Computed values

WC gives BaPtAl3 [I4mm] (lattice parameters set to BaPtSi3 values) a density of states within about 0.2 eV of the Fermi level of 0.605 states/eV per atom.

DFT (LDA) predicts that LaScPt2Zn [I-4m2] (under biaxial strain of +3% in the (001) plane) has a density of states within about 0.2 eV of the Fermi level of 0.767 states/eV per atom.

BEEF-vdW predicts that Li2MgZnSb2 [P-4m2] (remark: without LO-TO splitting) has a highest zone-center phonon of 282 cm⁻¹.

r2SCAN+D3(BJ)-ATM predicts that Mg2CdTe3 [Cmc21] has a volume of 33.8 Å³ per atom.

DFT-r2SCAN gives gamma′-Ni3Al [Pm-3m] (+3.6% biaxial strain in the (110) plane) a magnetic moment of 0.23 μB per atom. As measured, unstrained Ni3Al (L12, Pm-3m) has a saturation moment per atom of 0.0575 μB.

HSE06+D3 predicts that HfRuI6 [P-31m] (+1.5% biaxial strain in the (0001) plane) has a lattice constant a of 7.468 Å, a lattice constant c of 6.458 Å, a density of 5.543 g/cm³, a mean distance to the nearest neighbour of 2.728 Å, a shortest distance from Ru to its first shell of neighbours of 2.715 Å and a longest distance from Ru to its first shell of neighbours of 2.715 Å.

AM05 predicts that Ir2PtNi [I-4m2] (under biaxial strain of +0.75% in the (001) plane) has a density of states within about 0.2 eV of the Fermi level of 1.171 states/eV per atom, a mean Fermi velocity of 3.380 10⁵ m/s, an energy relative to the unstrained cell of 2.256 meV/atom and a mean in-plane stress, positive in tension of 3.678 GPa.

v2-sregTM gives Na2AgAuSe2 [P-6m2] (lattice parameters set to Na2AgAuTe2 values) a density of states within about 0.2 eV of the Fermi level of 0.049 states/eV per atom.

DFT-r2SCAN predicts that GaAl3N4 [C2/m] (at 4 GPa) has a lowest optical phonon at the zone centre (negative if imaginary) of 207.6 cm⁻¹, a mean lattice thermal conductivity at 300 K of 30.37 W/(m K) and a mean lattice thermal conductivity at 300 K with a single isotope of each element of 30.63 W/(m K).

PET-OMat-S (machine-learned potential) gives Lu3AgGa2 [P4/mmm] (remark: doubtful: it relaxed to a cell whose proportions differ from the given one's by over 8%) a bulk modulus of 68 GPa.

PET-OMat-S (machine-learned potential) gives Sn5Ge4Si3 [P3m1] a lowest optical phonon at the zone centre (negative if imaginary) of 26.49 cm⁻¹.

DFT-PBEsol predicts that TaTi3Si8 [C222] has a volume of 13.9 Å³ per atom.